Computed values

* ScIn2Ga (space group P4/mmm): r2SCAN absolute value of the nuclear quadrupole coupling constant of indium 187 MHz, highest nuclear quadrupole resonance frequency of indium 31.0 MHz, Vzz at the Ga nucleus 6.97 ×10²¹ V/m², EFG asymmetry (Ga) 0.00, absolute value of the nuclear quadrupole coupling constant of gallium 28.8 MHz, highest nuclear quadrupole resonance frequency of gallium 14.4 MHz
* orthorhombic MgHfO3 (space group Pnma, no. 62): r2SCAN absolute value of the nuclear quadrupole coupling constant of hafnium 1433 MHz, highest nuclear quadrupole resonance frequency of hafnium 306 MHz
* monoclinic Mn2ZnGa2 (space group C2/m, no. 12): r2SCAN absolute value of the nuclear quadrupole coupling constant of zinc 24.1 MHz, highest nuclear quadrupole resonance frequency of zinc 7.14 MHz, Vzz at the Ga nucleus -6.25 ×10²¹ V/m², EFG asymmetry (Ga) 0.17, absolute value of the nuclear quadrupole coupling constant of gallium 25.8 MHz, highest nuclear quadrupole resonance frequency of gallium 13.0 MHz
* C4H6O2N2 (space group P21/c): r²SCAN+rVV10 absolute value of the nuclear quadrupole coupling constant of nitrogen 3.42 MHz, highest nuclear quadrupole resonance frequency of nitrogen 2.97 MHz
* Y2RuPdGa4 (space group Amm2): r2SCAN absolute value of the nuclear quadrupole coupling constant of palladium 107 MHz, highest nuclear quadrupole resonance frequency of palladium 29.9 MHz
* orthorhombic ScAlB4 (space group Pbam, no. 55): r2SCAN absolute value of the nuclear quadrupole coupling constant of aluminum 1.22 MHz, highest nuclear quadrupole resonance frequency of aluminum 0.358 MHz
* triclinic BaSrEuBiO6 (space group P-1, no. 2): r2SCAN absolute value of the nuclear quadrupole coupling constant of strontium 45.0 MHz, highest nuclear quadrupole resonance frequency of strontium 7.48 MHz
* TaNbB (space group Cmcm): r2SCAN absolute value of the nuclear quadrupole coupling constant of niobium 22.1 MHz, highest nuclear quadrupole resonance frequency of niobium 3.68 MHz, Vzz at the B nucleus 0.30 ×10²¹ V/m², EFG asymmetry (B) 0.50, absolute value of the nuclear quadrupole coupling constant of boron 0.291 MHz, highest nuclear quadrupole resonance frequency of boron 0.151 MHz
* LaPt3Sb (space group I4mm): r2SCAN absolute value of the nuclear quadrupole coupling constant of antimony 61.8 MHz, highest nuclear quadrupole resonance frequency of antimony 18.5 MHz
* C8H6BrIN2O3 (space group P-1): r²SCAN+rVV10 absolute value of the nuclear quadrupole coupling constant of bromine 619 MHz, highest nuclear quadrupole resonance frequency of bromine 311 MHz
* monoclinic KNaPaTe3 (space group P21/m, no. 11): r²SCAN+rVV10 absolute value of the nuclear quadrupole coupling constant of sodium 0.215 MHz, highest nuclear quadrupole resonance frequency of sodium 0.117 MHz
* tetragonal VRuAg2 (space group P4/nmm, no. 129): r2SCAN absolute value of the nuclear quadrupole coupling constant of ruthenium 46.5 MHz, highest nuclear quadrupole resonance frequency of ruthenium 14.0 MHz
* monoclinic NaHgAlCl4 (space group P21/m, no. 11): r²SCAN+rVV10 absolute value of the nuclear quadrupole coupling constant of aluminum 3.91 MHz, highest nuclear quadrupole resonance frequency of aluminum 1.17 MHz
* tetragonal Zr3TiZn2 (space group P4/mmm, no. 123): r2SCAN absolute value of the nuclear quadrupole coupling constant of zinc 3.83 MHz, highest nuclear quadrupole resonance frequency of zinc 1.15 MHz
* tetragonal MgTi2CoIr2Al2 (space group P-4m2, no. 115): r2SCAN absolute value of the nuclear quadrupole coupling constant of titanium 7.54 MHz, highest nuclear quadrupole resonance frequency of titanium 1.52 MHz, Vzz at the Co nucleus 0.75 ×10²¹ V/m², EFG asymmetry (Co) 0.00, absolute value of the nuclear quadrupole coupling constant of cobalt 7.59 MHz, highest nuclear quadrupole resonance frequency of cobalt 1.63 MHz
* orthorhombic CuInSb2S5 (space group Cmc21, no. 36): r2SCAN absolute value of the nuclear quadrupole coupling constant of indium 219 MHz, highest nuclear quadrupole resonance frequency of indium 35.9 MHz
* orthorhombic CsCuUS3 (space group Cmcm, no. 63): r²SCAN+rVV10 absolute value of the nuclear quadrupole coupling constant of copper 4.13 MHz, highest nuclear quadrupole resonance frequency of copper 2.08 MHz
* orthorhombic Ta14NbMo (space group Cmmm, no. 65): r2SCAN absolute value of the nuclear quadrupole coupling constant of molybdenum 0.618 MHz, highest nuclear quadrupole resonance frequency of molybdenum 0.169 MHz
* monoclinic Bi3ZrNbO9 (space group P21, no. 4): r2SCAN absolute value of the nuclear quadrupole coupling constant of niobium 54.4 MHz, highest nuclear quadrupole resonance frequency of niobium 8.98 MHz
* CsZn2(BO3)Cl2 (space group R32): r2SCAN absolute value of the nuclear quadrupole coupling constant of chlorine 19.5 MHz, highest nuclear quadrupole resonance frequency of chlorine 9.76 MHz
* tetragonal Y2RhZn (space group P4/mmm, no. 123): r2SCAN absolute value of the nuclear quadrupole coupling constant of zinc 4.15 MHz, highest nuclear quadrupole resonance frequency of zinc 1.25 MHz
* tetragonal Ti2IrCu (space group P4/mmm, no. 123): r2SCAN absolute value of the nuclear quadrupole coupling constant of copper 10.0 MHz, highest nuclear quadrupole resonance frequency of copper 5.01 MHz
* orthorhombic BaCa4Zn2 (space group Cmmm, no. 65): r2SCAN absolute value of the nuclear quadrupole coupling constant of zinc 3.26 MHz, highest nuclear quadrupole resonance frequency of zinc 0.978 MHz
* tetragonal GdMo2Al4 (space group I4/mmm, no. 139): r2SCAN absolute value of the nuclear quadrupole coupling constant of molybdenum 5.75 MHz, highest nuclear quadrupole resonance frequency of molybdenum 1.73 MHz, Vzz at the Al nucleus -2.88 ×10²¹ V/m², EFG asymmetry (Al) 0.30, absolute value of the nuclear quadrupole coupling constant of aluminum 10.2 MHz, highest nuclear quadrupole resonance frequency of aluminum 3.01 MHz